crystal & symmetry & method & result \\
\hline
Sr2Au2BiSb & P-6m2 & r2SCAN+rVV10 & size of the Bi NMR quadrupolar coupling CQ 518 MHz; highest ν_NQR(Bi) 86.3 MHz; antimony electric field gradient (Vzz) -26.8 ×10²¹ V/m²; ηQ(Sb) 0.00; size of the Sb NMR quadrupolar coupling CQ 351 MHz; highest ν_NQR(Sb) 105 MHz \\
Ca3Cu2Ag4 & C2/m & DFT-r2SCAN & plasma energy 4.88 eV; √⟨v_F²⟩ 7.59 ×10⁵ m/s; bulk resistivity × electron mean free path 16.4 ×10⁻¹⁶ Ω m²; minimum unscreened plasma frequency 3.78 eV; largest intraband plasma frequency 5.38 eV; ρ × λ (best axis) 13.7 ×10⁻¹⁶ Ω m² \\
Ba4CaMg3 & Pmmm & DFT-r2SCAN & unscreened free-carrier plasma energy ħω_p 2.59 eV; lowest of the three principal unscreened plasma energies 2.25 eV; lowest plasmon frequency 7.11 eV; −ε′/ε″ (633 nm) 0.48; solar energy absorption of an opaque layer 41 %; daylight transmittance of a 10 nm film 44 % \\
(NH3OH)2SiF6·2H2O & C2/c & r2SCAN+rVV10 & E_above_hull 135 meV per atom; cohesive energy Ec 3.82 eV/atom; density ρ 2.14 g/cm^3 \\
Hf2Co2Cu & Immm & DFT-r2SCAN & highest spin moment in any atom-centred sphere 0.81 μ_B \\
FrOH·H2O & Cmc21 & DFT-r2SCAN & E_above_hull 9 meV per atom; density ρ 5.13 g/cm^3; energy of formation including the spin-orbit interaction -1.260 eV/atom \\
BaIn6Sn & P4/mmm & DFT-r2SCAN & worst-axis resistivity scaling figure of merit ρ0 × λ 55.1 ×10⁻¹⁶ Ω m² \\
RbHgZnF6 & C2/m & DFT-HSE06 & magnitude of the largest Hg magnetic moment within atomic spheres 0.28 μ_B; magnitude of the largest F magnetic moment within atomic spheres 0.18 μ_B \\
Li4Ba3Sb4 & Immm & r2SCAN+rVV10 & ε1 at 633 nm 12; imaginary relative permittivity (2nk) at 633 nm 2.9 \\
Nb6V2W & P-1 & DFT-r2SCAN & DOS(EF) 0.94 per eV per atom \\
Rb2BaBi2O7 & I4/mmm & DFT-r2SCAN & ε1 at 633 nm 4.6; imaginary relative permittivity (2nk) at 633 nm 1.1 \\
Fe2AuAl & I4/mmm & DFT-r2SCAN & magnetic moment on the iron atom 2.89 μ_B; magnetic moment on the gold atom 0.04 μ_B; magnetic moment on the aluminum atom -0.12 μ_B \\